amorphous Ga₂₀Ge₃₀Sb₁₂Te₃₈ was studied in r²SCAN (remark: a learned potential made the glass), where its low-frequency dielectric constant equals 21.5.

amorphous (HfO₂)₀.₉₄₇(La₂O₃)₀.₀₂₆(Ta₂O₅)₀.₀₂₆ was studied in r²SCAN (remark: a learned potential made the glass), where its low-frequency dielectric constant equals 18.1.

amorphous Zn68W20Hf12 oxide was studied in r²SCAN with HSE06's shift (remark: a learned potential made the glass), where its theoretical Tauc band gap equals 3.90 eV and its refractive index at 633 nm equals 2.027.

Within r²SCAN, amorphous Ge₁₄Se₈₆ (remark: a learned potential made the glass) is found to have a low-frequency dielectric constant of 7.89.

Within r²SCAN+rVV10, amorphous (Ta₂O₅)₀.₂₃₆(TiO₂)₀.₃₅₁(ZrO₂)₀.₂₉₇(La₂O₃)₀.₁₁₅ (remark: a learned potential made the glass) is found to have a mass per unit volume of 6.296 g/cm3, a tensile modulus of 110 GPa, an average coordination number of the cations of 6.23, an avg. bond length of 2.116 Å and a formation energy E_f of -3.38 eV per atom.

amorphous Si₂₁B₂₅C₄₀N₁₄ (at.%, mass density 2.907 g cm⁻³) was studied in r²SCAN+rVV10 (remark: a learned potential made the glass), where its tensile modulus equals 321 GPa, its average coordination number equals 3.73, its avg. bond length equals 1.692 Å, its formation energy E_f equals -0.00850 eV per atom and its hydrostatic stress (compression positive) equals 6.3 GPa.

Within r²SCAN, amorphous Fe₇₅Co₁₃B₇P₅ (remark: a learned potential made the glass) is found to have a mass per unit volume of 7.534 g/cm3, an average coordination number of 12.4, an avg. bond length of 2.536 Å and a formation energy E_f of 0.0261 eV per atom.

Within r²SCAN+rVV10, non-crystalline Si–B–P–O (17.9 at.% Si, 16.1 at.% B, 1.8 at.% P and 64.3 at.% O) (remark: a learned potential made the glass) is found to have a mass per unit volume of 2.025 g/cm3, a tensile modulus of 38.7 GPa, an average coordination number of the cations of 3.56, an avg. bond length of 1.520 Å and a formation energy E_f of -2.74 eV per atom.

amorphous (La₂O₃)₀.₃₃₃(Nb₂O₅)₀.₂₅₄(ZrO₂)₀.₄₁₃ was studied in r²SCAN (remark: a learned potential made the glass), where its low-frequency dielectric constant equals 21.7.

amorphous Ge₂₈Sb₈Te₆₄ was studied in r²SCAN with HSE06's shift (remark: a learned potential made the glass; this method failed a lab check: Tauc gap, between like materials), where its theoretical Tauc band gap equals 0.462 eV.

Within r²SCAN+rVV10, amorphous B57Li35Al8 oxide (remark: a learned potential made the glass) is found to have a mass per unit volume of 2.127 g/cm3, a tensile modulus of 56.7 GPa, an average coordination number of the cations of 3.56, an avg. bond length of 1.673 Å and a formation energy E_f of -2.57 eV per atom.

amorphous Si54Mg46 oxynitride with 38% N was studied in r²SCAN+rVV10 (remark: a learned potential made the glass), where its mass per unit volume equals 2.894 g/cm3, its tensile modulus equals 144 GPa, its average coordination number of the cations equals 4.38, its avg. bond length equals 1.880 Å and its formation energy E_f equals -2.25 eV per atom.

Within r²SCAN, amorphous SiO₀.₇₆₂N₀.₈₂₅ (remark: a learned potential made the glass) is found to have a low-frequency dielectric constant of 6.34.

Within a learned potential, amorphous Ge₁₁.₅As₂₄Se₂₃.₂S₄₁.₃ is found to have a density (d) of 3.253 g/cm3, a number density of atoms of 33.83 atoms/nm³ and an average coordination number of 2.476.

amorphous (SiO₂)₀.₈₇₆(B₂O₃)₀.₀₆₇(Al₂O₃)₀.₀₅₆ was studied in r²SCAN (remark: a learned potential made the glass), where its low-frequency dielectric constant equals 3.95.

amorphous (La₂O₃)₀.₃₃₃(HfO₂)₀.₅₃₃(PbO)₀.₀₆₇(TeO₂)₀.₀₆₇ was studied in r²SCAN (remark: a learned potential made the glass), where its low-frequency dielectric constant equals 21.8.